## CoCl adsorbed on the mixed aluminum/cobalt-terminated (110) face of CoAl already covered with 5.5 C2H5 species per square nanometer, periodic surface cell of 0.91 square nanometres
rev-vdW-DF2 results
remark: the program warned about an electronic state; the search may have missed a lower arrangement of the layer
adsorbate net charge from Bader charge analysis: -0.93 e
adsorption-induced work function change: -0.15 eV
highest harmonic vibrational frequency of the adsorbate: 351 cm-1

## SiCl4 adsorbed at Ni/Si-terminated NiSi(111) with 0.6 nm⁻² of pre-adsorbed iPr-dad, 1.54 nm² cell, iPr-dad: 1,4-diisopropyl-1,4-diazabutadiene
rev-vdW-DF2 results
adsorbate net charge from Bader charge analysis: -0.06 e
adsorption-induced work function change: 0.07 eV
highest harmonic vibrational frequency of the adsorbate: 585 cm-1

## SiH3Cl adsorbed on Si-terminated MnP-type RhSi(011) (axes b < a < c) precovered with 8.8 Cl per nm², 1.58 nm² cell
rev-vdW-DF2 results
adsorbate net charge from Bader charge analysis: 0.00 e
adsorption-induced work function change: 0.18 eV
highest harmonic vibrational frequency of the adsorbate: 2194 cm-1

## CF4 adsorbed on the hydroxylated monoclinic HfO2 (001) surface (7.6 bridging OH/nm²), undissociated, 0.95 molecules/nm²
r2SCAN+rVV10 results
Q_Bader(adsorbate), net: -0.02 e
VL shift upon adsorption: -0.11 eV

## H on hfac-precovered Rh(111) (1.3 hfac nm⁻²), 1.57 nm² cell, hfac: hexafluoroacetylacetonate
rev-vdW-DF2 results
adsorbate net charge from Bader charge analysis: -0.16 e
adsorption-induced work function change: -0.01 eV
highest harmonic vibrational frequency of the adsorbate: 1095 cm-1

## TaH(NH3)Cp2 adsorbed on N-terminated ε-TaN(10-11)
rev-vdW-DF2 results
remark: an adsorbate's ring lies on the surface, and has nearly left its metal
adsorbate net charge from Bader charge analysis: -0.59 e
adsorption-induced work function change at a coverage of one adsorbate per 1.96 nm²: -1.02 eV
highest harmonic vibrational frequency of the adsorbate: 3442 cm-1

## CH3 on CH3-precovered Ir(211) (precoverage 8.2 nm⁻²), periodic surface cell of 1.09 square nanometres
rev-vdW-DF2 results
adsorbate net charge from Bader charge analysis: -0.14 e
adsorption-induced work function change: -0.02 eV
highest harmonic vibrational frequency of the adsorbate: 3070 cm-1

## CH3CH2OH adsorbed on Ru(0001) precovered with 1.3 cod per nm², 1.59 nm² cell, cod: 1,5-cyclooctadiene
rev-vdW-DF2 results
adsorbate net charge from Bader charge analysis: -0.05 e
adsorption-induced work function change: -0.22 eV
highest harmonic vibrational frequency of the adsorbate: 3276 cm-1

## I-precovered Mo(110) (5.3 I per nm²) with adsorbed N2H4, periodic surface cell of 1.12 square nanometres
rev-vdW-DF2 results
adsorbate net charge from Bader charge analysis: 0.06 e
adsorption-induced work function change: -0.22 eV
highest harmonic vibrational frequency of the adsorbate: 3340 cm-1

## Ti(NMe2)4 adsorbed on bare GaAs(110), undissociated, 0.74 molecules/nm²
r2SCAN+rVV10 results
Q_Bader(adsorbate), net: 0.08 e
VL shift upon adsorption: -1.50 eV

## α-quartz SiO2(0001) with 9.7 F per nm² and adsorbed CH4, undissociated, 0.70 molecules/nm²
r2SCAN+rVV10 results
Q_Bader(adsorbate), net: 0.01 e
VL shift upon adsorption: -0.04 eV

## RuCl4 adsorbed on Ru/Si-terminated CsCl-type RuSi(110) precovered with 12.3 H per nm², 0.97 nm² cell
rev-vdW-DF2 results
remark: the surface itself rearranges; the layer rearranges into a higher form than its reference, and a lower one may exist
adsorbate net charge from Bader charge analysis: -1.43 e
adsorption-induced work function change: 0.07 eV
highest harmonic vibrational frequency of the adsorbate: 320 cm-1

## CH3 adsorbed on Al-terminated Al3Ti(110) precovered with 5.7 Al(CH3) per nm², 1.4 nm² cell
rev-vdW-DF2 results
remark: the layer rearranges into a lower form than its reference; the search may have missed a lower arrangement of the layer
adsorbate net charge from Bader charge analysis: -0.74 e
adsorption-induced work function change: 0.04 eV
highest harmonic vibrational frequency of the adsorbate: 3000 cm-1

## Co(CH2CHCH2) adsorbed on CoSi2(110) exposing both Co and Si atoms
rev-vdW-DF2 results
adsorbate net charge from Bader charge analysis: -0.67 e
adsorption-induced work function change at a coverage of one adsorbate per 1.21 nm²: -0.48 eV
highest harmonic vibrational frequency of the adsorbate: 3095 cm-1

## SiMe3Cl adsorbed on Si(100)-(2×1), with one Br on each dimer atom, undissociated, 0.85 molecules/nm²
r2SCAN+rVV10 results
Q_Bader(adsorbate), net: 0.00 e
VL shift upon adsorption: -0.15 eV

## Ti(CH3CH(CH3)O)3(CH3C(CH3)O) adsorbed on Si/Ti-terminated Ti5Si3(0001)
rev-vdW-DF2 results
remark: the program warned about an electronic state
adsorbate net charge from Bader charge analysis: -1.05 e
adsorption-induced work function change at a coverage of one adsorbate per 1.44 nm²: -1.05 eV
highest harmonic vibrational frequency of the adsorbate: 3060 cm-1